Simulation summary

We ran r²SCAN on Ir at the coincidence interface of Cu(111) with bcc Ta(110) (one solute atom per 0.78 nm², matched at 14:10 surface cells, rotated by 10.2°, Ta strained by 3.1% and -2.7%) (remark: not checked against measurements; an idealized interface, with no sites tried inside the Ta) and found that its segregation energy from a substitutional site in bulk Cu (negative if bound) (most stable site) is -1.18 eV.

We ran r2SCAN with half a core hole on an O atom (of a hydroxyl; neighbours In at 2.09 Å (which has 5 O), In at 2.19 Å (6 O); H at 0.985 Å; 0.98 Å from the defect) at interstitial H (charge +1; as a hydroxyl; nearest metals In at 2.5 Å, In at 2.7 Å, In at 2.7 Å, In at 2.9 Å and Ga at 2.9 Å) in amorphous phase of In-Ga-Zn-O with 3:2:1 cation stoichiometry (broadening width 1 eV, energies corrected to reproduce the experimental peak in ZnO) (remark: such values missed their lab check; a learned potential made the glass) and found that its onset of the O K-edge absorption (where the cross-section reaches 0.25 Mb) is 533.58 eV, its centroid of the O K-edge absorption (over 528 to 548 eV) is 539.88 eV, its peak energy of the O K-edge absorption (1st of 2 peaks) is 536.4 eV and its peak energy of the O K-edge absorption (2nd of 2 peaks) is 539.8 eV.

When a 6-atom Fe cluster on the bare GaN(10-10) surface (putative global minimum, unreacted with the surface) is calculated with rev-vdW-DF2 (remark: the same calculation in r2SCAN+rVV10 missed its lab check; the intact adatom is only metastable; a larger cell may hold a lower, longer shape; the flat form isn't level), the binding energy per atom against isolated adatoms (positive if bound) is 1.06 eV and the energy to detach one atom as an isolated adatom is 1.12 eV.

When a silver interstitial in ZrSiO<sub>4</sub> in I4<sub>1</sub>/amd, tetragonal is calculated with DD-RSH-CAM (remark: a lower state may be missing; the carriers may be the host's own; less sure for a partly filled d or f shell; a charge may not be stable; this method missed its lab check), the transition level above valence band (+1/0) is 6.40 eV, the transition level below conduction band (+1/0) is 1.60 eV, the transition level above valence band (0/-1) is 6.62 eV and the transition level below conduction band (0/-1) is 1.37 eV.

We ran LAK with a full core hole on r2SCAN geometries on an O atom (neighbours Zn at 1.98 Å (which has 4 O), In at 2.08 Å (5 O), In at 2.15 Å (6 O)) in amorphous In-Zn oxide (In:Zn = 5:1) (defect-free, quenched sample 3, 1 eV broadening, energy scale calibrated to ZnO's measured peak) (remark: such values missed their lab check; a learned potential made the glass) and found that its onset of the O K-edge absorption (where the cross-section reaches 0.25 Mb) is 531.22 eV, its centroid of the O K-edge absorption (over 528 to 548 eV) is 538.29 eV, its peak energy of the O K-edge absorption (1st of 3 peaks) is 533.4 eV, its peak energy of the O K-edge absorption (2nd of 3 peaks) is 536.8 eV and its peak energy of the O K-edge absorption (3rd of 3 peaks) is 545.6 eV.

When a surface Hf atom (bonded to 7 O, and to Si of the adsorbate; 3.3 Å below the adsorbate-free surface's top heavy atom) beside intact adsorbed SiH2 on amorphous HfO<sub>2</sub> bearing 6.7 OH groups per square nanometer (surface concentration Γ = 0.84 nm⁻²) is calculated with r2SCAN+rVV10 (remark: one small patch, and a learned potential made the glass; at best metastable, as a reacted form is lower; a bond of the surface opens), the shortest bond length Hf-O is 2.04 Å, the longest bond length Hf-O is 2.37 Å and the bond length Hf-Si (to the adsorbate) is 2.61 Å.

When a Ga atom (bonded to 4 O; 3.52 Å from the defect) at an O vacancy (charge 0; the missing O was bonded to 1 In and 2 Ga; nearest metals Ga at 1.2 Å, In at 2.2 Å, Ga at 2.6 Å, Ga at 2.8 Å and Ga at 3.5 Å) in amorphous In-Ga mixed oxide with a molar In-to-Ga ratio of 1:2 is calculated with r²SCAN (remark: not checked against measurements; a learned potential made the glass; with the core hole its sign may differ), the initial-state Ga 1s binding-energy shift (relative to its element's mean in the defect-free film) is -0.24 eV and the initial-state Ga 1s binding-energy shift (relative to the same atom without the defect) is 0.01 eV.

When Cd-doped GaP (F-43m, 3.9×10²⁰ cm⁻³, 1.56% of Ga sites substituted) (periodically doped with neutral impurities, r2SCAN cell parameters from before doping, excluding SOC) is calculated with LAK on r2SCAN geometries (remark: not checked against measurements), the energy of the conduction valley at L relative to the band edge (undoped host) is 0.229 eV, the change on doping in the energy of the conduction valley at L relative to the band edge is -0.006 eV, the energy of the conduction valley at Γ relative to the band edge (undoped host) is 0.660 eV and the change on doping in the energy of the conduction valley at Γ relative to the band edge is -0.018 eV.

When the aqueous etch step in which acetic acid breaks the W-O bond of the WO<sub>3</sub> model cluster WO<sub>2</sub>(OH)-OWO<sub>2</sub>OH (plus 3 explicit H2O, etchant conc. 1 M, route beginning with attachment of the incoming group to the metal) is calculated with ωB97M-V/C-PCM//B3LYP-D4 (remark: this method missed its lab check; the change with temperature is unreliable; the metal has fewer neighbors than in many solids, so may react far more easily than its film; the metal may hold too few waters; ωB97M-V's barriers on metals are below measured ones; forms with a further bridge, which can be much lower, were left out), the log10 of the Eyring rate per bond in s⁻¹ (80 °C, 1 mol/L of etchant) is 7.1.

We ran DD-RSH-CAM on a potassium atom occupying a hafnium lattice site in ZrHfO<sub>4</sub> in Cmmm, orthorhombic and found that its distance from the K atom to its nearest neighbour, O (charge -3) is 2.34 Å and its displacement of the K atom from the lattice site (charge -3) is 0.04 Å.

We ran rev-vdW-DF2//r2SCAN+rVV10 on the reaction Mg* + N2H4(g) → Mg(N2H4)* at a top Mg atom (originally bonded to 5 F) on MgF<sub>2</sub>(110) slab (1.58 nm² surface cell) (remark: not checked against measurements) and found that its reaction energy of the ligand's uptake is -1.94 eV.

We ran ωB97M-V//ωB97X-D3(BJ) on gaseous As(NH2)(NHtBu) (name: amido(tert-butylamido)arsenic) (remark: not checked against measurements) and found that its adiabatic ionization energy is 5.89 eV.

When a single Al atom adsorbed at a close-packed step of Rh(100) is calculated with r2SCAN+rVV10 (remark: the program warned about an electronic state; the slab's magnetism may be an artefact), the energy at the step's foot relative to the terrace is -0.411 eV.

We ran PBEsol on HSE06 geometries on an iridium atom occupying a silicon lattice site in β-Si<sub>3</sub>N<sub>4</sub> in P6<sub>3</sub>/m, hexagonal (charge 0, spin 1/2, about Cs symmetry, nucleus: Si with 4 N at 1.69 to 1.74 Å, 3.13 Å from the atom with the most spin, mean of 2 alike) (remark: the isotropic part lacks core polarization) and found that its isotropic ²⁹Si hyperfine coupling a is -30.1 MHz and its axial ²⁹Si hyperfine coupling b (A∥ = a + 2b) is -1.77 MHz.

When the aqueous-phase reaction of H<sub>2</sub>O<sub>2</sub> with the zirconium silicate model cluster Zr(OSiH<sub>3</sub>)<sub>2</sub>(OH)–OSiH<sub>3</sub> that breaks the Zr–O bond but preserves the O–O bond (plus 3 explicit H2O, etchant conc. 1 M, route beginning with attachment of the incoming group to the metal) is calculated with r2SCAN-D4/SMD//B3LYP-D4 (remark: this method missed its lab check; the change with temperature is unreliable; the metal has fewer neighbors than in many solids, so may react far more easily than its film; the metal may hold too few waters; ωB97M-V's barriers on metals are below measured ones; forms with a further bridge, which can be much lower, were left out), the log10 of the Eyring rate per bond in s⁻¹ (80 °C, 1 mol/L of etchant) is 8.6.

When a hafnium atom occupying an yttrium lattice site in bixbyite Y<sub>2</sub>O<sub>3</sub> (Y site type: 6 × O at mean 2.28 Å, spin polarization 0 μB at q = +1 and 1 μB at q = 0, metastable minimum used for q = +1) is calculated with r²SCAN (remark: the host also self-traps holes; such energies were too low in their lab check), the vertical emission energy if radiative (hole capture at charge 0) is 3.11 eV.